{"formula": "Pt4SSe4Te3", "sg": "Cm", "case": "neutral Pt vacancy (next to 5 Se and 1 Te), 24-atom cell, from the pure elements", "xc": "HSE", "remark": "doubtful: it includes the strain energy of another functional's geometry", "ΔEf [eV]": 3.02}
{"formula": "β-B2O3", "case": "(010) facet, slab thickness = 9.2 Å", "xc": "GGA-PBEsol", "surface energy σ [J/m^2]": 0.65, "expt.": "B2O3 (phase not stated): mean surface energy 0.096 J/m² (solid)"}